Calculations on Bi substituting for Mo (site 1 of 2) in Ta2Mo2CN3 [P3m1] (12.5% Bi) with DFT (r2SCAN) yield a DOS within ~0.4 eV of EF of 0.367 states/eV per atom.

With PW91, we obtain for Ru2RhNiAl4 [Cmmm, no. 65] a DOS within ~0.4 eV of EF of 0.372 states/eV per atom.